First-principles data

With DFT (r2SCAN), we obtain for NbSiBi [P4/nmm] a density of states N(E) averaged over approximately E_F ± 0.4 eV of 0.287 states/eV per atom.

Calculations on Ni2Rh2AsP [#99] with DFT (r2SCAN) yield a density of states N(E) averaged over approximately E_F ± 0.4 eV of 0.211 states/eV per atom, a G_Hill of 80.59 GPa, a VRH-averaged elastic modulus E of 215.4 GPa, a second-order elastic constant C11 of 288.7 GPa, a second-order elastic constant C12 of 169.1 GPa and a second-order elastic constant C13 of 169.3 GPa.

With DFT (r2SCAN), we obtain for GaAl3Hf8S2 [#1] a density of states N(E) averaged over approximately E_F ± 0.4 eV of 0.492 states/eV per atom and an alloy formation enthalpy from the C2/m parent compounds Hf4Ga2S and Hf4Al2S of 5.411 meV per atom.

With DFT (r2SCAN), we obtain for Au substituting for Pt in PtPd2Ge4 [R-3m] (1 in 4) a density of states N(E) averaged over approximately E_F ± 0.4 eV of 0.336 states/eV per atom.

Calculations on a gallium dopant on an aluminum site (Ga_{Al}) (next to 3 Ag and 9 Al) in AlAg [#166] (1/16 substitution) with hybrid DFT (HSE06) yield a density of states N(E) averaged over approximately E_F ± 0.4 eV of 0.233 states/eV per atom.

With rev-vdW-DF2, we obtain for a neutral Rh vacancy in Y5Rh2Pt [Fmmm] (32-atom cell) a density of states N(E) averaged over approximately E_F ± 0.4 eV of 0.926 states/eV per atom.

Calculations on a neutral gallium monovacancy (V_{Ga}) (site 2 of 4) in Al3Ga7 [#2] (30-atom host supercell) with r2SCAN+D4+SOC yield a density of states N(E) averaged over approximately E_F ± 0.4 eV of 0.373 states/eV per atom.

With DFT (r2SCAN), we obtain for a neutral nickel-on-iron antisite (Ni_{Fe}) in Ni3Pt3Fe2 [#47] (32-atom host supercell) a density of states N(E) averaged over approximately E_F ± 0.4 eV of 0.657 states/eV per atom, a spin polarisation near the Fermi level of -58.88 %, a net μ_spin per cell of 39.05 Bohr magnetons and a highest spin magnetic moment among all atomic sites of 3.428 Bohr magnetons.

Calculations on a tungsten dopant on a zirconium site (W_{Zr}) in Ni2ZrSi2 [#139] (1/5 substitution) with optPBE-vdW yield a density of states N(E) averaged over approximately E_F ± 0.4 eV of 0.569 states/eV per atom.

Calculations on ZrHf2N [#52] with DFT-PBEsol yield a density of states N(E) averaged over approximately E_F ± 0.4 eV of 0.638 states/eV per atom, a G_Hill of 90.12 GPa, a VRH-averaged elastic modulus E of 224.2 GPa, a Hill-averaged Poisson ratio of 0.244, a speed of sound (longitudinal, polycrystalline) of 4.893 km s⁻¹ and a transverse acoustic velocity v_T in polycrystalline form of 2.847 km s⁻¹.

With HSE12s, we obtain for a tellurium dopant on an arsenic site (Te_{As}) (site 1 of 2) in Y4As3Sb [#65] (1/12 substitution) a density of states N(E) averaged over approximately E_F ± 0.4 eV of 0.105 states/eV per atom.

Calculations on a boron dopant on a carbon site (B_{C}) (next to 3 Mn and 3 Ti) in Ti3MnC2As2 [#156] (1/8 substitution) with hybrid DFT (HSE06) yield a density of states N(E) averaged over approximately E_F ± 0.4 eV of 0.337 states/eV per atom, a spin polarisation near the Fermi level of -20.78 %, a net μ_spin per cell of 9.177 Bohr magnetons and a highest spin magnetic moment among all atomic sites of 3.117 Bohr magnetons.

Calculations on a neutral magnesium monovacancy (V_{Mg}) (next to 6 Mg and 8 Rh) in Rh3Mg2Si [#65] (36-atom host supercell) with DFT (r2SCAN) yield a density of states N(E) averaged over approximately E_F ± 0.4 eV of 0.289 states/eV per atom.

With DFT-PBEsol, we obtain for a niobium dopant on an iron site (Nb_{Fe}) (8-fold site) in xifengite (Fe5Si3) (1/20 substitution) a density of states N(E) averaged over approximately E_F ± 0.4 eV of 0.895 states/eV per atom, a spin polarisation near the Fermi level of -27.00 %, a net μ_spin per cell of 26.38 Bohr magnetons and a highest spin magnetic moment among all atomic sites of 1.778 Bohr magnetons.

With DFT (LDA), we obtain for a phosphorus dopant on a nitrogen site (P_{N}) in In3NAsSb [#44] (1/5 substitution) a density of states N(E) averaged over approximately E_F ± 0.4 eV of 0.217 states/eV per atom.

With DFT (r2SCAN), we obtain for NbAgGe2 [P4/nmm] a density of states N(E) averaged over approximately E_F ± 0.4 eV of 0.299 states/eV per atom.

With hybrid DFT (HSE06), we obtain for a neutral niobium monovacancy (V_{Nb}) (site 1 of 4) in Nb7TaN5 [#38] (26-atom host supercell) a density of states N(E) averaged over approximately E_F ± 0.4 eV of 0.382 states/eV per atom.

With r2SCAN+D3(BJ), we obtain for Zr3TaN2 [Cmcm] a density of states N(E) averaged over approximately E_F ± 0.4 eV of 0.405 states/eV per atom.

Calculations on NbLa6O12 [#148] with DFT (r2SCAN) yield a density of states N(E) averaged over approximately E_F ± 0.4 eV of 0.863 states/eV per atom.

With DFT-PBEsol, we obtain for ZnPtCoMn [#216] a density of states N(E) averaged over approximately E_F ± 0.4 eV of 0.675 states/eV per atom, a spin polarisation near the Fermi level of 30.39 % and a highest spin magnetic moment among all atomic sites of 3.087 Bohr magnetons.

Calculations on PdNi3Ga3Al [R3] with DFT-PBEsol yield a density of states N(E) averaged over approximately E_F ± 0.4 eV of 0.361 states/eV per atom.

With hybrid DFT (HSE06), we obtain for a neutral tellurium monovacancy (V_{Te}) (6-fold site) in GeBiTe3 [#2] (30-atom host supercell) a density of states N(E) averaged over approximately E_F ± 0.4 eV of 0.402 states/eV per atom.

With BEEF-vdW, we obtain for a neutral H interstitial in Zr4SnC2Sb [P-6m2] (32-atom cell) a density of states N(E) averaged over approximately E_F ± 0.4 eV of 0.428 states/eV per atom.

With DFT-PBEsol, we obtain for a bismuth dopant on an antimony site (Bi_{Sb}) in Hf2Sb [#139] (1/16 substitution) a density of states N(E) averaged over approximately E_F ± 0.4 eV of 0.712 states/eV per atom.